tetragonal Ca2La4Bi3N2 (calcium lanthanum bismuth nitride) (space group #139) / r2SCAN+rVV10 / small-sphere absorption in water over the 400–700 nm range: 7.6 μm²/μm³ / small-sphere absorption in water over the 700–1350 nm range: 2.8 μm²/μm³